CsCl-type TiOs (110) was studied in DFT-r2SCAN (remark: on (110), with the saddle 0.63 eV below the gas), where its r²SCAN barrier height E_b for dissociative chemisorption of gaseous N2 equals 0.00 eV.